Calculated properties

When an O atom (bonded to 3 In and 1 Zn; 3.00 Å from the defect) at an O vacancy with one H 2.6 Å away (charge -1; as H on metal; the missing O was bonded to 3 In and 1 Zn; the metals nearest to the vacant site are In at 1.8 Å, Zn at 2.3 Å, In at 2.3 Å, In at 2.6 Å and Zn at 2.8 Å) in amorphous multicomponent oxide with In, Ga and Zn cations in a mole ratio of 2:1:3 is calculated with r2SCAN meta-GGA (remark: not checked against measurements; a learned potential made the glass; it may ionize in a larger cell; metals trap two of the electrons, and in HSE06 such forms are almost never as stable as charge +1; without the cell's charged background, about 0.2 eV higher per unit of positive charge; with the core hole its sign may differ), the initial-state O 1s binding energy relative to the average for oxygen in the defect-free film is -0.12 eV and the O 1s binding energy shift in the initial-state approximation, relative to the same atom without the defect is -0.41 eV.

When the reactant complex of the gas-phase ligand exchange Ru(CH3)2Cl2 + Al(CH3)3 → Ru(CH3)3Cl + Al(CH3)2Cl (triplet) is calculated with ωB97X-D3(BJ), the integrated spin density on the atoms of reactant 1 is 1.90.

When Si/Ti-terminated C54-TiSi₂(131) with one Ti atom at 2.8 Å depth replaced by In (lattice parameters a < b < c) is calculated with rev-vdW-DF2, the height h of In above the top atoms of the bare surface is -2.76 Å, the off-centre displacement of the indium atom is 0.08 Å, the shortest d(In–Si) is 2.72 Å, the shortest d(In–Ti) is 3.09 Å, the Bader charge on In is 0.25 e and the maximum displacement of the host atoms is 0.70 Å.

When an ordered monolayer of the phosphonic acid C6H6F9O3P (R-PO(OH)2 → RPO3H* + H*, R = 1H,1H,2H,2H-perfluorohexyl, H* on a surface anion) on clean AlN(101̄0) surface (coverage 3.24 molecules nm⁻², 1 per surface cell) is calculated with optB88-vdW on rev-vdW-DF2 geometries (remark: not checked against measurements; protons moved, so the layer isn't quite the equation's product), the energy of reaction per attached molecule starting from the unfunctionalised substrate and the gas (negative if downhill) is -7.45 eV.

We ran HSE06-D3(BJ)//r2SCAN+rVV10 on the etch step (*Si)(*SiH)2SiBr + Br2(g) → (*Si)(*SiH)SiBr2 + *SiHBr (Br2 breaking the Si-Si chain bond) on H-covered Si(110) with one adatom bound to each topmost Si (1.25 nm² supercell) (remark: not checked against measurements) and found that its reactant adsorption energy (negative if bound) is -0.36 eV and its E(product) − E(separated reactants) at the best site found is -0.82 eV.

When Sc on C's site in C (Fd-3m) (charge 0, spin 1/2, about Cs symmetry, nucleus: C with 4 C at 1.46 to 1.56 Å, 1.46 Å from the atom with the most spin, mean of 2 alike) is calculated with DD-PBE0 on HSE06 geometries, the ¹³C Fermi contact term a is -6.30 MHz, the ¹³C anisotropic hyperfine parameter b (A∥ = a + 2b) is 0.98 MHz and the atomic spin population (Voronoi partitioning) is -0.001 electrons.

When diffusion of the interstitial O along the coincidence interface of tetragonal MoSi2(110) with N-terminated wurtzite AlN(000-1) (4:9 coincidence cell, rotation angle 0.1°, AlN strained by -2.8% and -3.1%) is calculated with RPBE (remark: the same calculation in r2SCAN missed its lab check; an idealized interface), the segregation energy referenced to the identical defect in bulk MoSi₂ (negative values favor segregation) is -4.15 eV.

When Li on Ni's site in amorphous Ni55W45 (mean over sites) is calculated with RPBE on r2SCAN geometries (remark: not checked against measurements; a learned potential made the glass), the E_sub (vs. bulk Li and bulk Ni) is 0.81 eV.

We ran HSE06 hybrid DFT on an O atom (bonded to 1 Si at 1.59 Å and 1 Ga at 1.79 Å with an angle of 129°; 3.7 Å from the defect's centre; 0.9 Å into the amorphous SiO2 from the interface at the Ga face (0001) of GaN) at an N vacancy with added F (charge 0; 0.2 Å into the GaN from the interface at the Ga face (0001) of GaN) in a stack of GaN/SiO₂ heterostructure formed on the polar surfaces of GaN (remark: one small model of the interface) and found that its O IAO charge (ground state) is -0.87 e.

When an N atom (in C12H29N3Ta; bonded to 2 C and Ta; N-C 1.46 to 1.47 Å, N-Ta 2.02 Å) of the adsorbed product of the step O-H* + Ta(NtBu)(NEt2)3 → O-Ta(NtBu)(NEt2)2* + HNEt2 on surface-hydroxylated m-ZrO₂(1̄11) (4.5 OH_br/nm²) (at a coverage of 0.75/nm²) is calculated with PBEsol ΔSCF on r2SCAN+rVV10 geometries (remark: its lab check passed, but had no case like this; the product may have lower forms), the BE(N 1s) relative to E_vac of the surface prior to adsorption (single-line experimental calibration) is 402.50 eV.

We ran r2SCAN meta-GGA on an extra F atom in amorphous Ta50N32O18 (in one cell, at the highest saddle of the easiest endless path, with nearby atoms Ta 2.00, Ta 2.12, Ta 2.19 Å away) (remark: a learned potential made the glass) and found that its Bader charge on F is -0.81 e, its approximate partial volume of F is 10.4 Å3 and its displacement of the most displaced host atom (Ta) is 0.65 Å.

We ran RPBE on r2SCAN geometries on the recoil ejection of H from the surface of H/W(110) at a coverage of 14.2 atoms/nm² (primary knock-on atom H in the topmost position, 3 H–W bonds to the slab, directed along the normal toward vacuum, 0.85 nm² cell, 0 K) (remark: the same calculation in r2SCAN missed its lab check on differences between elements' cohesive energies) and found that its frozen-geometry removal energy E_rem of neutral H is 2.88 eV.

When wurtzite Al0.67Sc0.33N with Mg on 2.08% of the cation sites and Si on 2.08% of the cation sites (stress-free, one quasi-random Al30Sc16SiMgN48 cell, uniform polarization reversal through the layered hexagonal structure) is calculated with r2SCAN meta-GGA (remark: the same calculation in r2SCAN+rVV10 missed its lab check; real films switch at far lower fields), the intrinsic coercive field from the maximum slope of the switching path, forward is 13.6 MV/cm and the E_c (intrinsic, max. path slope, backward) is 13.1 MV/cm.

We ran HSE06 hybrid DFT on an O atom (bonded to 3 Al at 1.83 to 1.85 Å; 2.3 Å from the defect's centre; 2.7 Å into the amorphous Al2O3 from the interface) at an O vacancy (charge 0; 2.8 Å into the amorphous Al2O3 from the interface) in a stack of Al2O3 on Si(001) (remark: one small model of the interface) and found that its O IAO charge (ground state) is -0.89 e.

When Zr-doped rocksalt Zn₀.₆₇Mg₀.₃₃O with Zr on 4.17% of cation sites and charge-compensating cation vacancies on 4.17% (zero pressure, one Zn₂₈Mg₁₆Zr₂O₄₈ SQS) is calculated with r2SCAN+rVV10, the O effective coordination number is 5.6 and the average bond length of O is 2.112 Å.

When gaseous Hf(NMe2)3(NEtMe) (name: tris(dimethylamido)(ethylmethylamido)hafnium) is calculated with binary-encounter-Bethe (BEB) theory on G0W0 levels//ωB97X-D3(BJ) (remark: not checked against measurements), the maximum total electron-impact ionization cross section is 43.8 Å² and the electron energy at the ionization cross section maximum is 72 eV.